First-principles data

Task: estimate the LAK with a full core hole on r²SCAN geometries result for an O atom (neighbours Zn at 1.96 Å (which has 5 O), In at 2.04 Å (5 O), In at 2.13 Å (6 O)) in amorphous InGaZnO4 (a-InGaZnO4) (quenched sample #1, defects: none, rearranged to lower energy, broadening: 1 eV, energy calibration: measured ZnO peak) (remark: such values missed their lab check; a learned potential made the glass).
Answer: onset energy of the oxygen K-edge NEXAFS spectrum at the 0.25 Mb level 531.54 eV, absorption-weighted mean photon energy ⟨E⟩ at the O K edge from 528 to 548 eV 538.18 eV, O K-edge XAS peak position (1st of 2 peaks) 534.5 eV and energy of the 2nd of 2 peaks in the O K-edge XANES 538.6 eV